DFT results

With r2SCAN-L, we obtain for tetragonal N2 Sr1 Zr1 in No. 122 (at 1.5 GPa) a CBM effective mass of 0.60 m_e.

With DFT-HSE06, we obtain for K2CdSiTe4 in Fmm2 (+2.25% biaxial strain in the (010) plane) (remark: doubtful: the k-points may have missed a band edge, or a crossing of bands) a CBM effective mass of 0.67 m_e.

Calculations on monoclinic Cl1 Cs6 F1 H4 in No. 12 with DFT-r2SCAN yield a CBM effective mass of 0.58 m_e.

With HSE06+D3(BJ), we obtain for monoclinic C₂H₆Hg₂O₆S₂ in No. 15 (at 1.5 GPa) a CBM effective mass of 0.64 m_e.

With DFT-PBEsol, we obtain for orthorhombic Bi2 O6 W1 in No. 41 (+2% biaxial strain in the (100) plane) (remark: doubtful) a CBM effective mass of 1.26 m_e.

Calculations on CsZnF3 in Pm-3m with DFT-r2SCAN yield a CBM effective mass of 0.42 m_e.

With DFT-r2SCAN, we obtain for half-Heusler TiPdGe a CBM effective mass of 1.18 m_e.

With AK13, we obtain for hexagonal Al1 S1 in No. 194 a CBM effective mass of 0.70 m_e.